Q: What does DFT (LDA) give for SiO2 (P6_422) (uniaxial strain ε = +4.5% along [1-100]) (remark: doubtful)?
A: The hole effective mass (harmonic mean over directions) is 2.555 mₑ.

Task: estimate the DFT-HSE06 result for hafnium zirconium tin oxide (HfZr2SnO8) (Pmm2) (at the lattice parameters of HfZr2TiO8).
Answer: calculated minimum direct band gap 4.196 eV

Q: What does DFT-PBEsol give for ε-TaN (P-62m) (under biaxial strain of +3% in the (0001) plane)?
A: The strain energy per atom is 41.22 meV/atom and the mean in-plane stress σ∥ (positive = tensile) is 19.05 GPa.

Task: estimate the DFT-PBE result for indium gallium aluminum nitride (InGaAl2N4) (Pm) (under biaxial strain of -1% in the (001) plane).
Answer: cell parameter a 5.213 angstrom, unit-cell edge length b 3.214 angstrom, c-axis lattice parameter 5.725 angstrom, ρ 5.099 g/cc, nearest-neighbor distance averaged over all atoms 1.929 angstrom and shortest In nearest-neighbour distance 2.101 angstrom

Task: estimate the rev-vdW-DF2 result for In2B3P5 (Fmm2) (at a pressure of 0.5 GPa).
Answer: volume per atom 18.8 Å³ per atom

Task: estimate the SevenNet-l3i5 (machine-learned potential) result for tantalum niobium telluride (TaNb3Te8) (P2/m) (remark: doubtful: it includes the strain energy of another functional's geometry).
Answer: heat of formation -0.40 eV atom⁻¹

Task: estimate the DFT-PBEsol result for ScBN2 (P4/mmm).
Answer: softest optical mode frequency at q = 0 (negative if unstable) -742.0 1/cm

Task: estimate the DFT-PBEsol result for magnesium cadmium oxide (Mg4CdO5) (Immm) (at a pressure of 8 GPa).
Answer: longest Mg–neighbour distance in the first coordination sphere 2.176 angstrom and relative change in volume ΔV/V0 -4.554 %

Task: estimate the DFT-PBEsol result for Zr6PtZn (Pm-3).
Answer: heat of formation -0.36 eV atom⁻¹

Q: What does HSE03 give for Cd2SeTe (P-4m2)?
A: The calculated minimum direct band gap is 1.052 eV.

Task: estimate the DFT-PBEsol result for intermetallic Cu6Ir3Pt (P-6m2) (ε_biax = +2.4% in the (0001) plane, all other strains zero) (remark: doubtful).
Answer: strain energy per atom 24.75 meV/atom

Q: What does DFT (LDA) give for Ti2IrNiSi2 (Pmn21) (+3% biaxial strain in the (100) plane, other dimensions held)?
A: The electronic density of states near the Fermi level (within about 0.4 eV) is 0.698 states/eV per atom.

Task: estimate the PBE+SOC result for a two-dimensional crystal of TiSTe (biaxial strain ε∥ = +3%) (remark: doubtful).
Answer: E_vac − E_CBM 4.94 eV

Q: What does DFT-PBEsol give for MgCd2Te3 (P3m1) (+2% biaxial strain in the (0001) plane) (remark: doubtful)?
A: The direction-averaged optical dielectric constant is 7.927.

Q: What does DFT-PBE give for Sm2CrAlO6 (P4/mmm) (at 4.5 GPa)?
A: The cell parameter a is 3.766 angstrom, the c-axis lattice parameter is 7.568 angstrom, the ρ is 7.359 g/cc, the nearest-neighbor distance averaged over all atoms is 2.030 angstrom and the average distance from the Cr site to its 6 nearest neighbors is 1.891 angstrom.

Q: What does DFT-PBEsol give for indium gallium selenide (InGaSe3) (R32) (at the lattice parameters of InGaS3)?
A: The compression modulus is 136 GPa.

Q: What does HSE06@PBE give for hexagonal BN (uniaxial strain ε = +1.2% along [1-100])?
A: The calculated bandgap energy is 4.76 eV.
In experiments on unstrained BN (hexagonal, P63/mmc), the band gap is 6.5 eV (approximate value).

Task: estimate the rVV10 result for L12 Ni3Pt (Pm-3m).
Answer: elastic constant C44 115.0 GPa, largest atomic spin magnetic moment 0.721 Bohr magnetons, Poisson's ratio νH in the Hill approximation 0.309, isotropic aggregate VP 4.995 km s⁻¹, polycrystalline shear wave velocity 2.627 km s⁻¹ and Debye temperature from elastic constants 376.6 K

Q: What does DFT-r2SCAN give for thorium rhenium boride (ThReB4) (Cmmm) (under biaxial strain of -1% in the (001) plane)?
A: The volume per atom is 11.0 Å³ per atom.

Task: estimate the DFT-PBE result for willemite-II Si3N4 (under biaxial strain of -1.5% in the (111) plane).
Answer: calculated bandgap energy 4.05 eV
Experiment gives unstrained Si3N4 (amorphous) a band gap of 5.0 eV (approximate value).

Task: estimate the PET-OMat-S (machine-learned potential) result for Ti4Si3Ge (P2/m) (under biaxial strain of +1.2% in the (001) plane).
Answer: volume per atom 15.3 Å³ per atom

Q: What does DFT-PBEsol give for gadolinium copper oxide (Gd2CuO4) (I4/mmm) (uniaxial strain ε = -0.5% along [110])?
A: The total magnetic moment per atom is 2.00 μB/atom.

Task: estimate the DFT-r2SCAN result for bismuth tantalum telluride (BiTaTe4) (R-3m).
Answer: electronic density of states near the Fermi level (within about 0.2 eV) 0.625 states/eV per atom

Task: estimate the DFT-PBEsol result for indium aluminum gallium phosphide (In3AlGa2P6) (P31m).
Answer: softest optical mode frequency at q = 0 (negative if unstable) 62.72 1/cm